PBEsol gives ZnHg3S2Se2 (Cmm2, orthorhombic) (-3% uniaxial deformation along [100], cell otherwise fixed) an E(ε) − E(0) of 6.793 meV/atom and a tension-positive uniaxial stress of -2.600 GPa.